Computed values

Task: estimate the r²SCAN result for Cu$_5$Pd$_4$As in #12.
Answer: interband contribution to ε$_2$ at 3 eV 10 and interband contribution to ε$_2$ at 5 eV 5.7

Q: What does r²SCAN give for PtLaBN in #129?
A: The number of 5d electrons per lanthanum atom in filled states is 1.7, the La 5d-band center vs. E$_F$ (occupied states) is -3.58 eV, the number of 4f electrons per lanthanum atom in filled states is 0.2, the La 4f-band center vs. E$_F$ (occupied states) is -2.92 eV, the number of 5d electrons per platinum atom in filled states is 8.7 and the Pt 5d-band center vs. E$_F$ (occupied states) is -4.52 eV.

Task: estimate the r²SCAN+U result for Cr$_3$KO$_8$ in #12.
Answer: CBM effective mass 5.00 m0

Q: What does r²SCAN give for Zn$_3$Pd$_4$Si in #139?
A: The real part of the relative permittivity at 633 nm is -7.9 and the imaginary permittivity ε″ at 633 nm is 5.4.

Q: What does r²SCAN+rVV10 give for PaHg$_2$Tl$_2$I$_6$ in #12?
A: The V/N is 42.9 Å³/atom.

Task: estimate the r²SCAN result for Tl$_2$MgSe$_2$O$_6$ in #166.
Answer: CBM effective mass 1.30 m0

Task: estimate the r²SCAN result for TaDyO$_4$ in #13.
Answer: 11 component of the elastic stiffness tensor in Voigt notation 330 GPa, 12 component of the elastic stiffness tensor in Voigt notation 99.5 GPa, 13 component of the elastic stiffness tensor in Voigt notation 131 GPa, 22 component of the elastic stiffness tensor in Voigt notation 210 GPa, 23 component of the elastic stiffness tensor in Voigt notation 100 GPa and 33 component of the elastic stiffness tensor in Voigt notation 335 GPa

Task: estimate the r²SCAN result for InAg$_3$Zr in #63.
Answer: absorption cross section per unit volume of a small sphere in water from 400 to 700 nm 16 μm²/μm³ and absorption cross section per unit volume of a small sphere in water from 700 to 1350 nm 5.9 μm²/μm³

Q: What does r²SCAN give for Sn$_2$O$_4$C in #19?
A: The V/N is 16.4 Å³/atom.

Q: What does HSE06 give for NiTeO$_4$ in #10?
A: The calculated E$_g$^dir is 2.60 eV and the calculated E$_g$^SOC is 2.60 eV.

Q: What does r²SCAN give for Pd$_2$IrSb$_6$ in #162?
A: The bulk resistivity times mean free path along the axis where the product is largest is 24.7 ×10⁻¹⁶ Ω m².

Q: What does r²SCAN give for Pd4PtIn5 in P4/mmm (remark: metallic, and in good metals electrons carry most of the heat)?
A: The bulk modulus divided by modulus of rigidity is 4.35, the compressional wave velocity is 4.00 km s⁻¹, the transverse speed of sound is 1.68 km s⁻¹, the Debye velocity is 1.90 km s⁻¹, the θ$_D$ is 217 K and the glass limit of κ$_{lat}$ is 0.61 W/m·K.